Computed values

## Nb3Si [Pm-3m], (211) surface
r²SCAN results
surface energy: 2.1 J/m2

## Cl4 Zr1 [Pca2_1, no. 29]
HSE06 results
calculated direct gap Eg^dir: 4.85 eV